Computed values

| crystal | space group | theory | remark | top zone-centre optical mode [cm⁻¹] |
|---|---|---|---|---|
| Cd5S4Te2Zn | P3m1, No. 156 | r2SCAN | without LO-TO splitting | 319 |
| Ta3Ti2V3 | Immm, No. 71 | SevenNet-0 (machine-learned potential) | without LO-TO splitting | 197 |